rock-salt CaSe; OFR2; E_f -2.15 eV atom⁻¹ [lab value: formation enthalpy = -368.2 kJ/mol (B1, 298.15 K)]
rubidium-intercalated graphite (RbC8); revTPSS; E_f -0.04 eV atom⁻¹ [lab value: formation enthalpy = -48.5 kJ/mol (from graphite and excess metal)]
α-NbO2 (I4_1/a, #88); vdW-DF2; E_f -2.90 eV atom⁻¹ [lab value: formation enthalpy = -796.2 kJ/mol (298 K)]
monoclinic ZnB12O14(OH)10 (P2_1/c, #14); HSE06+D3; E_f -2.04 eV atom⁻¹